Calculated properties

K8LiAlP4 (space group C2/m), biaxially strained by +1.5% in the (010) plane / SevenNet-l3i5 (machine-learned potential) / strain-induced change in total energy: 1.294 meV per atom / mean in-plane stress (negative in compression): 0.364 GPa
rock-salt ScBi, [111] axis strained uniaxially by +0.5% / PET-MAD-S 1.6 (machine-learned potential) / strain-induced change in total energy: 0.013 meV per atom / stress along the uniaxial loading direction (positive for tension): 0.105 GPa
Mg2AuIn (space group Pmm2), (010) biaxial strain, ε∥ = +2%, ε⊥ = 0 / PBE (remark: doubtful) / strain-induced change in total energy: 5.044 meV per atom
InI, two-dimensional crystal, strained +1.6% along both in-plane axes / PET-OMAD-S (machine-learned potential) / strain-induced change in total energy: 2.649 meV per atom / mean in-plane stress (σxx + σyy)/2 (negative in compression): 0.449 N/m
cuprite (Cu2O), [111] axis strained uniaxially by +3% / LDA / strain-induced change in total energy: 0.276 meV per atom / stress along the uniaxial loading direction (positive for tension): 0.198 GPa
ordered Sc0.75In0.25N (space group R-3m), [0001] axis strained uniaxially by -3% / PET-OMAD-S+D3(BJ) (machine-learned potential) / strain-induced change in total energy: 10.81 meV per atom / stress along the uniaxial loading direction (positive for tension): -10.11 GPa
MgGeN2 (space group P3m1), -2% biaxial strain in the (0001) plane / PBEsol / strain-induced change in total energy: 10.21 meV per atom / mean in-plane stress (negative in compression): -6.923 GPa
Sn6GeSi9 (space group R3m), -1.5% uniaxial strain along [11-20], other dimensions held / GFN1-xTB (tight binding) / strain-induced change in total energy: 1.209 meV per atom / stress along the uniaxial loading direction (positive for tension): -1.144 GPa
GaTe, sheet, +0.75% biaxial strain in its plane / LDA / strain-induced change in total energy: 0.910 meV per atom / mean in-plane stress (σxx + σyy)/2 (negative in compression): 0.609 N/m
AlGaAsP (space group Pmm2), biaxially strained by +2.4% in the (010) plane / GFN1-xTB (tight binding) / strain-induced change in total energy: 9.840 meV per atom / mean in-plane stress (negative in compression): 2.881 GPa
MgGeO3 (space group R32), (11-20) biaxial strain, ε∥ = +1.6%, ε⊥ = 0 / rigid-ion Morse (force field) / strain-induced change in total energy: 7.000 meV per atom / mean in-plane stress (negative in compression): 6.848 GPa
CaCu5-type LaCo5, (11-20) biaxial strain, ε∥ = +2.4%, ε⊥ = 0 / PBEsol (remark: doubtful) / strain-induced change in total energy: 14.68 meV per atom
Pb5CdTe6 (space group C2/m), [010] axis strained uniaxially by +1.5% / PBE / strain-induced change in total energy: 1.027 meV per atom / stress along the uniaxial loading direction (positive for tension): 0.640 GPa
CdZn2S2Se (space group I-4m2), +2% uniaxial strain along [100] / Stillinger-Weber (force field) / strain-induced change in total energy: 2.702 meV per atom / stress along the uniaxial loading direction (positive for tension): 1.944 GPa
γ-WO3, sheared by +2.4% between the [010] and [100] axes / PET-OMAD-S (machine-learned potential) (remark: doubtful: the cells may differ in a second way, such as a distortion that only some of them made, so their differences needn't come from the stated change) / strain-induced change in total energy: 3.508 meV per atom / shear stress component: 1.415 GPa
InSc2AlO6 (space group R3), biaxially strained by +0.5% in the (0001) plane / LDA / strain-induced change in total energy: 0.723 meV per atom / mean in-plane stress (negative in compression): 2.028 GPa
Sc2In3AlN6 (space group Pm), [100] axis strained uniaxially by +2% / PBEsol / strain-induced change in total energy: 3.817 meV per atom / stress along the uniaxial loading direction (positive for tension): 5.359 GPa
C, two-dimensional crystal, uniaxially strained in-plane by +4.8%, normal to a shortest lattice vector / SCC-DFTB+LJ (tight binding) / strain-induced change in total energy: 69.89 meV per atom / uniaxial stress as force per unit width (positive for tension): 17.14 N/m
Ba2LaAg3O6 (space group P4/mmm), biaxially strained by +4.5% in the (110) plane / SevenNet-0 (machine-learned potential) / strain-induced change in total energy: 23.16 meV per atom / mean in-plane stress (negative in compression): 4.370 GPa
SrBi2O6 (space group P-31m), [0001] axis strained uniaxially by +1.5% / PBEsol / strain-induced change in total energy: 0.512 meV per atom / stress along the uniaxial loading direction (positive for tension): 0.941 GPa
Cs3AlO3 (space group P2_1/c), sheared by +3% between the [100] and [010] axes / PBEsol / strain-induced change in total energy: 0.671 meV per atom / shear stress component: 0.311 GPa
half-Heusler ScAuSn (space group F-43m), [001] axis strained uniaxially by -1.5% / PBE / strain-induced change in total energy: 1.429 meV per atom / stress along the uniaxial loading direction (positive for tension): -1.335 GPa
Fe2C (space group Pnnm), biaxially strained by +3% in the (100) plane / SevenNet-l3i5 (machine-learned potential) / strain-induced change in total energy: 9.666 meV per atom / mean in-plane stress (negative in compression): 5.415 GPa
ZrCl4 (space group P2/c), -0.75% biaxial strain in the (010) plane / PBE+D3(BJ) / strain-induced change in total energy: 0.424 meV per atom / mean in-plane stress (negative in compression): -0.213 GPa